Computed values

Calculations on AlGe2TaO6 [P4/mmm] with GGA-PBE (remark: doubtful) yield a hole conductivity effective mass (directional harmonic mean) of 1.682 m₀.
Calculations on HfPtS2Se2 [P3m1] (+2% uniaxial deformation along [1-100]) with GLLB-SC yield a hole conductivity effective mass (directional harmonic mean) of 1.263 m₀.
Calculations on K2PbSnCl6 [P4/mmm] with r²SCAN yield a hole conductivity effective mass (directional harmonic mean) of 0.141 m₀.
Calculations on SnSi4C5 [R3m] (sheared by +4.5% between the [1-100] and [0001] axes) with GGA-PBE yield a hole conductivity effective mass (directional harmonic mean) of 0.613 m₀, an energy relative to the unstrained structure of 9.172 meV/atom and a shear stress τ of 5.654 GPa.
Calculations on HgZnS2 [Cm] with GLLB-SC yield a hole conductivity effective mass (directional harmonic mean) of 0.299 m₀.
Calculations on Ga2AlAs3 [Imm2] (+1% biaxial strain in the (001) plane) with PBEsol+D3(BJ) yield a hole conductivity effective mass (directional harmonic mean) of 0.135 m₀, an energy relative to the unstrained structure of 1.526 meV/atom and a half-trace of the in-plane stress tensor (compression negative) of 1.095 GPa.
Calculations on Na2PdC2 [P-3m1] (at 2.5 GPa) with BLYP yield a hole conductivity effective mass (directional harmonic mean) of 0.858 m₀.
Calculations on NaCuH2O2 [C2] with GGA-PBEsol yield a hole conductivity effective mass (directional harmonic mean) of 2.690 m₀.
With GGA-PBEsol, we obtain for Cd5Se4Te [Imm2] (remark: doubtful: the gap is so narrow that the bands may be inverted) a hole conductivity effective mass (directional harmonic mean) of 0.124 m₀.
Calculations on CaMg2Sb2 [P-3m1] with RPBE yield a hole conductivity effective mass (directional harmonic mean) of 0.208 m₀, a Hill shear modulus of 24.92 GPa, a VRH Young's modulus of 61.23 GPa, a stiffness matrix element C11 of 75.50 GPa and a stiffness matrix element C12 of 25.60 GPa.
Calculations on PbZnS2 [P63mc] with GGA-PBE yield a hole conductivity effective mass (directional harmonic mean) of 0.672 m₀.
With GGA-PBE, we obtain for ZnPtO3 [Cmcm] (at 2 GPa) (remark: doubtful) a hole conductivity effective mass (directional harmonic mean) of 1.470 m₀.
With mBJ, we obtain for kutnohorite CaMnC2O6 (keeping the CaMgC2O6 lattice) (remark: doubtful) a hole conductivity effective mass (directional harmonic mean) of 4.934 m₀.
Calculations on Cd2MgS3 [P3m1] ((0001) biaxial strain, ε = +3.6%) with GLLB-SC yield a hole conductivity effective mass (directional harmonic mean) of 0.605 m₀.
With GGA-PBEsol, we obtain for ZrGeO4 [R-3m] (sheared by +1.2% between the [1-100] and [0001] axes) (remark: doubtful) a hole conductivity effective mass (directional harmonic mean) of 2.537 m₀.
Calculations on MgAl2SnO6 [R32] (at 8 GPa) with optB86b-vdW yield a hole conductivity effective mass (directional harmonic mean) of 0.708 m₀.
With TPSS, we obtain for Y2ScInN4 [Pmmm] (sheared by +2.25% between the [100] and [010] axes) a hole conductivity effective mass (directional harmonic mean) of 0.358 m₀, an energy relative to the unstrained structure of 2.672 meV/atom and a shear stress τ of 2.810 GPa.
Calculations on Sc5AlN6 [Cm] with GGA-PBE yield a hole conductivity effective mass (directional harmonic mean) of 0.371 m₀.
Calculations on La2SSe2 [P-6m2] with GGA-PBE yield a hole conductivity effective mass (directional harmonic mean) of 0.447 m₀, a Hill shear modulus of 10.48 GPa, a VRH Young's modulus of 29.28 GPa, a stiffness matrix element C11 of 72.46 GPa and a stiffness matrix element C12 of 62.38 GPa.
Calculations on HfZr3O8 [Pmmm] (on the lattice of HfTi3O8) with LAK yield a hole conductivity effective mass (directional harmonic mean) of 1.814 m₀.
Calculations on Mg3SSeTe [P3m1] with rev-vdW-DF2 yield a hole conductivity effective mass (directional harmonic mean) of 0.467 m₀.
Calculations on SnPb2Se2Te [P3m1] with r²SCAN (remark: doubtful) yield a hole conductivity effective mass (directional harmonic mean) of 0.101 m₀.
With GGA-PBE, we obtain for InGaO3 [R-3] (-1.6% uniaxial deformation along [1-100]) (remark: doubtful) a hole conductivity effective mass (directional harmonic mean) of 1.551 m₀ and a uniaxial stress σ (positive in tension) of -3.378 GPa.
Calculations on Ba2YPaO6 [Fm-3m] with GGA-PBEsol (remark: doubtful: the result may have an error that comes from the set-up or the analysis) yield a hole conductivity effective mass (directional harmonic mean) of 0.965 m₀.
Calculations on Pb2OF2 [C2/m] with DFT-LDA yield a hole conductivity effective mass (directional harmonic mean) of 0.677 m₀.
Calculations on Ba4GaTaO8 [C2/m] (+1.2% uniaxial deformation along [100]) with GGA-PBE (remark: doubtful) yield a hole conductivity effective mass (directional harmonic mean) of 3.640 m₀.
With GGA-PBEsol, we obtain for HfSiO4 [P2] (-0.75% uniaxial deformation along [010]) (remark: doubtful) a hole conductivity effective mass (directional harmonic mean) of 3.064 m₀.
Calculations on Cd7HgS8 [Cm] with PBEsol+D3 yield a hole conductivity effective mass (directional harmonic mean) of 0.308 m₀.
With LAK, we obtain for Li2TaNbO6 [R3] ((11-20) biaxial strain, ε = -2.25%) (remark: doubtful) a hole conductivity effective mass (directional harmonic mean) of 2.041 m₀.
Calculations on CuCrO2 [C2/m] ((001) biaxial strain, ε = -1%) with GGA-PBEsol (remark: doubtful) yield a hole conductivity effective mass (directional harmonic mean) of 2.700 m₀.
With GGA-PBE, we obtain for MgHg4S5 [R3m] (remark: doubtful: the gap is so narrow that the bands may be inverted) a hole conductivity effective mass (directional harmonic mean) of 0.095 m₀.
Calculations on YAlGa2N4 [I-4] (-0.8% uniaxial deformation along [001]) with GGA-PBEsol yield a hole conductivity effective mass (directional harmonic mean) of 1.708 m₀, an energy relative to the unstrained structure of 0.180 meV/atom and a uniaxial stress σ (positive in tension) of -0.546 GPa.